First-principles data

SiH3Cl adsorbed on hydroxylated monoclinic HfO2(-111), with 2.3 terminal OH and 2.3 bridging OH per nm², coverage 0.76 per nm², intact / rev-vdW-DF2//r²SCAN+rVV10 (remark: not checked against measurements; partly dissociated, with a bond stretched by over 18%; at best metastable, as a reacted form is lower in r2SCAN+rVV10) / adsorption energy (negative if bound): -1.15 eV
hcp Ru (20$\bar{2}$1)[1$\bar{2}$10] symmetric tilt grain boundary containing N, solute concentration at the boundary of 1 atom/0.72 nm² / DFT (r2SCAN) (remark: not checked against measurements; the host has moments that may be an artifact) / free-surface segregation energy from an interstitial site in bulk Ru (negative if bound) (solute at its most stable site on either fracture surface): -2.91 eV
in-plane Se divacancy in free-standing puckered monolayer GeSe / dielectric-dependent range-separated hybrid r²SCAN (remark: a charge is only barely stable) / most stable charge with Fermi level in mid gap: 0.00 e / highest stable charge: 2 e / lowest stable charge: -2 e
the gas-phase dissociation ZrMeCl3 → ZrMeCl2 + Cl / r²SCAN-D4//ωB97X-D3(BJ) (remark: not checked against measurements) / bond dissociation energy at 0 K: 5.16 eV